Task: estimate the rev-vdW-DF2 result for the reaction Ta((CH3)3CN)(N(CH3)2)* → Ta(N(CH3)2)* + (CH3)3CN* on N-terminated ε-TaN(10-11) (remark: the saddle has no imaginary mode on a rigid slab).
Answer: length of the breaking Ta-N bond in the transition state 3.33 Å, net Bader charge of the adsorbate at the transition state -0.12 e and ZPE correction to the forward barrier -0.05 eV